DFT results

compound, symmetry, theory, cohesive energy including spin-orbit coupling [eV per atom]
C7H3NO5W, #14, r2SCAN+rVV10, 5.65
RbPt2O3, #166, r2SCAN meta-GGA, 4.11